bare Cu(111), reaction CoCp2 → Co(C5H5)* + C5H5* (CoCp2 = bis(cyclopentadienyl)cobalt) at a full inhibitor layer of acetylacetone (enol) (bound by Hacac → C5H7O2* + ½ H2; 2.7 per nm²), less one molecule per cell,, 1.48 nm² cell by r²SCAN+rVV10 (remark: an unconfirmed saddle; the inhibitors move aside, over an unknown barrier) → shortest reacting Co–C distance at the TS (of 5) 2.07 Å, longest of the 5 reacting Co–C distances at the transition state 2.58 Å, length of the reacting Co–Cu bond in the transition-state structure 3.05 Å, length of the reacting C–Cu bond in the transition-state structure 2.14 Å